Calculations on a surface Hf atom (bonded to 6 O, and to Cl of the adsorbate; 1.1 Å below the adsorbate-free surface's top heavy atom) beside intact adsorbed TiCl4 on clean m-HfO2(001) (adsorbed at a surface density of 0.95 × 10¹⁴ per cm²) with r²SCAN+rVV10 (remark: the surface is metastable, as it has a lower form; at best metastable, as a reacted form is lower) yield a d_min(Hf–O) of 2.00 Å, a maximum Hf–O bond length of 2.41 Å and a hafnium–chlorine bond distance to the adsorbate of 2.78 Å.